Q: What does ωB97M-V/C-PCM//B3LYP-D4 give for the aqueous oxidation of the Si-Si bond of Si(AsH2)(SiH3)(OH)-SiH3 (a cluster model of silicon with arsenic) by H2O2 (microsolvated by 3 additional H2O, c(etchant) = 1 mol/L, oxidation in multiple steps) (remark: this method missed its lab check)?
A: The Gibbs free energy at 25 °C of adduct intermediate Int1 referenced to the infinitely separated reactants is 81.5 kJ mol⁻¹, the Gibbs free energy change from the separated reactants to the second intermediate, an adduct, at 25 °C is 71.7 kJ mol⁻¹ and the Gibbs energy of the third transition state relative to the separated reactants (Si-O forms, Si-Si breaks, O-O breaks and 3 H transfers, 25 °C) is 90.9 kJ/mol.

Task: estimate the ωB97M-V/SMD//B3LYP-D4 result for F⁻-induced cleavage of the Si-C bond of SiF$_3$-CF$_3$ in water (cluster model of an as-deposited or plasma-treated low-k film) (3 additional explicit water molecules, 1 M etchant, associative mechanism) (remark: this method missed its lab check).
Answer: Gibbs free energy at 25 °C of adduct intermediate Int1 referenced to the infinitely separated reactants -86.6 kJ mol⁻¹, ΔG(separated reactants → transition state 2) for forming the Si–O bond at 25 °C -74.7 kJ mol⁻¹, Gibbs free energy change from the separated reactants to the second intermediate, an adduct, at 25 °C -101.8 kJ mol⁻¹, TS3 ΔG relative to infinitely separated reactants, Si-C cleavage and H transfer, 25 °C 15.3 kJ mol⁻¹ and relative free energy of the product complex (PC) at 25 °C, with the sum of the isolated reactants set to zero -181.4 kJ mol⁻¹